## Mg2BeCd3Te6 in P3m1
PBEsol results
elastic tensor component C13: 29.17 GPa
elastic tensor component C33: 74.57 GPa
elastic tensor component C44: 12.04 GPa
Voigt-Reuss-Hill Poisson ratio ν_VRH: 0.349